Computed values

- NaSe (P63/mmc), (11-20) surface, 11.6 Å film: HSE computed band gap 1.52 eV
- Li₂MgI₄ (Cmmm), Te dopant on an I site (5-fold site), 1 of 16 replaced: optB86b-vdW total spin magnetic moment of the cell 0.997 μB, maximum local spin moment 0.358 μB
- 4H-NbSe2 (P-6m2), Hf substituting for Nb (site 3 of 3), 1 in 12: rVV10 ΔE_sub -0.55 eV
- Hf₅Ir₃ (P6₃/mcm), Au dopant on an Ir site, 16.7% Au doping: r2SCAN+SOC DOS within ~0.4 eV of EF 0.802 states/eV per atom
- stannite-type CuZn₂InS₄(100) slab, 10.8 Å thick film: HSE ionisation energy 5.78 eV
- Ca₂LaTaO₆ (C2/m): GGA-PBEsol CBM effective mass 0.78 mₑ
- Ca₂YAl₉ (R3̄m), neutral Al-site vacancy (site 3 of 3), 48-site supercell: DFT-LDA DOS within ~0.4 eV of EF 0.435 states/eV per atom
- Pb₂CdSn₂S₅ (R3̄m): r2SCAN+rVV10+SOC (remark: doubtful: it includes the strain energy of another functional's geometry) formation enthalpy -0.58 eV per atom
- Rh₇In (Fm3̄m), neutral In-site vacancy, 32-site supercell: GGA-PBEsol DOS within ~0.4 eV of EF 1.170 states/eV per atom
- B-Nb₂O₅, vanadium dopant on a Nb site, 12.5% V doping: HSE unit cell dimension a 12.64 angstrom, b lattice parameter 4.865 angstrom, lattice parameter c 5.559 angstrom, mean distance between the dopant and its 6 nearest neighbours 1.921 angstrom, lattice volume change on a per-atom basis -1.524 %
- WCo₈(001) slab (I4/mmm), 7.0 Å thick film: GGA-PBEsol net magnetic moment μ 1.10 μB/atom
- Y₂Co₂Ga (P4/mbm): GGA-PBEsol volumetric mass density 6.844 g/cc, avg. NN distance rNN 2.519 angstrom, unit cell dimension a 6.697 angstrom, lattice parameter c 3.954 angstrom, avg. distance from Ga to its 4 NNs 2.681 angstrom
- V₅Al₄(110) slab (I4/mmm), 12.2 Å thick film: HISS DOS within ~0.2 eV of EF 0.487 states/eV per atom
- hexagonal diamond Si (P63/mmc), Te substituting for Si, 1 in 72: GGA-PBEsol (remark: doubtful) ΔE_sub 1.54 eV
- MgLa₄N (P1̄), O dopant on a N site, 1 of 6 replaced: r²SCAN DOS within ~0.4 eV of EF 0.995 states/eV per atom
- TiSnPtS₆ (R3), free-standing 2D crystal, 3 ML: rVV10 directionally averaged hole effective mass (harmonic mean) 2.778 mₑ